We ran dielectric-dependent r2SCAN hybrid on r2SCAN geometries on boron on the silicon sublattice at the Si core of a vacancy-type Frank partial in silicon carbide in P63mc (4H polytype, Burgers vector 1/4[0001], line along ⟨11-20⟩, fault plane (0001), lowest core structure found, one defect per 12.3 Å of line) (remark: the same calculation in r2SCAN missed its lab check in Si) and found that its binding energy to the dislocation (positive if they attract, Fermi level at mid-gap, charge +1 at the core and -1 in the bulk) is 1.28 eV. When interstitial Be at the As core of the 90° Shockley partial in GaAs in F-43m (Burgers vector 1/6⟨112⟩, line along ⟨110⟩, glide plane (111), core structure: glide set, with the double-period reconstruction, one defect per 16.0 Å of line) is calculated with r²SCAN (remark: this method missed its lab check in Si; includes the potential of a charged line, which depends on the cell), the binding energy to the dislocation (positive if they attract, Fermi level at mid-gap, charge -2 at the core and +2 in the bulk) is 2.01 eV. We ran dielectric-dependent r2SCAN hybrid on r2SCAN geometries on Ru dopant on the Si lattice site at the positive (interstitial) Frank partial in silicon in Fd-3m (Burgers vector 1/3⟨111⟩, line along ⟨110⟩, fault plane (111), core structure: 5/7 ring, with every atom fourfold, one defect per 15.4 Å of line) (remark: the same calculation in r2SCAN missed its lab check) and found that its binding energy to the dislocation (positive if they attract, charge 0) is 1.04 eV.